Computed values

| Crystal | Case | Functional | Remark | Transition-state energy referenced to the reactants at infinite separation [eV] | E_TS − E_IS, with the adsorbed state as initial state (IS) [eV] | Transition-state energy difference between the inhibited and uninhibited surfaces (inhibited − uninhibited, each at its best site) [eV] |
|---|---|---|---|---|---|---|
| amorphous HfO2 with 6.7 OH/nm² | reaction Hf(NEtMe)4 → HfC12H32N4(H)* (in which the surface's O-H bond parts, with what it took from the surface in brackets; Hf(NEtMe)4 = tetrakis(ethylmethylamido)hafnium) at a full inhibitor layer of butanethiol (bound by BuSH + OH* → C4H9S* + H2O; 3.3 per nm²), less one molecule per cell,, surface cell area 1.19 nm² | rev-vdW-DF2//r²SCAN+rVV10 | not checked against measurements; from a constrained structure, not a true saddle; one patch of a glass that a learned potential made | -0.76 | 0.26 | 0.47 |